Computed values

Calculations on Ti₃Ir₂Au₃ (P-62m) with DFT-r2SCAN yield a number of 3d electrons per titanium atom in filled states of 2.9, a titanium 3d band centre (filled states only, Fermi level at zero) of -2.48 eV, a number of 5d electrons per iridium atom in filled states of 8.0, an iridium 5d band centre (filled states only, Fermi level at zero) of -3.39 eV, a number of 5d electrons per gold atom in filled states of 9.6 and a gold 5d band centre (filled states only, Fermi level at zero) of -4.99 eV.
With DFT-r2SCAN, we obtain for LaPtZnGe₂ (P4/nmm) a mean Bader atomic volume of lanthanum of 21.9 Å³, a mean Bader atomic volume of platinum of 23.1 Å³, a mean Bader atomic volume of zinc of 16.6 Å³ and a mean Bader atomic volume of germanium of 18.5 Å³.
With DFT-r2SCAN, we obtain for MgAu₂Sn (Pm) a mean net atomic charge of Mg from Bader analysis of 1.61 e, a mean net atomic charge of Au from Bader analysis of -1.14 e and a mean net atomic charge of Sn from Bader analysis of 0.67 e.
With r2SCAN+U, we obtain for CuNiO2 (P63/mmc) a mean net atomic charge of Cu from Bader analysis of 0.66 e, a mean net atomic charge of Ni from Bader analysis of 1.43 e and a mean net atomic charge of O from Bader analysis of -1.04 e.
With DFT-r2SCAN, we obtain for Ca₄Pd₂Ag₅ (P2/m) a volume-normalised absorption cross-section of a small spherical particle in water over 400–700 nm of 31 μm²/μm³ and a volume-normalised absorption cross-section of a small spherical particle in water over 700–1350 nm of 7.8 μm²/μm³.
With r2SCAN+rVV10, we obtain for RbMg₂PuCl₈ (P-1) a computed band-gap energy of 0.99 eV.
Calculations on Co6NiRh (P-6m2) with DFT-r2SCAN yield a number of 3d electrons per cobalt atom in filled states of 7.7, a cobalt 3d band centre (filled states only, Fermi level at zero) of -2.72 eV, a number of 3d electrons per nickel atom in filled states of 8.8, a nickel 3d band centre (filled states only, Fermi level at zero) of -2.21 eV, a number of 4d electrons per rhodium atom in filled states of 8.4 and a rhodium 4d band centre (filled states only, Fermi level at zero) of -3.18 eV.
Calculations on ordered Mg₂In₀.₅Ga₂.₅ (P4/mmm) with DFT-r2SCAN yield a V/N of 19.2 Å³/atom.
With r2SCAN+rVV10, we obtain for RbCr₃Te₅ (C2/m) a V/N of 28.1 Å³/atom.
Calculations on C7H8N2O8 (P-1) with r2SCAN+rVV10 yield a mean net atomic charge of C from Bader analysis of 1.10 e, a mean net atomic charge of H from Bader analysis of 0.59 e, a mean net atomic charge of O from Bader analysis of -1.24 e and a mean net atomic charge of N from Bader analysis of -1.27 e.
Calculations on Sc₂MnSi (Amm2) with DFT-r2SCAN yield a real relative permittivity (n² − k²) at 633 nm of 0.37 and an imaginary part of the dielectric constant at a wavelength of 633 nm of 21.
Calculations on Cs₃Ag₂MgBr₉ (P-3m1) with r2SCAN+rVV10 yield a V/N of 31.0 Å³/atom.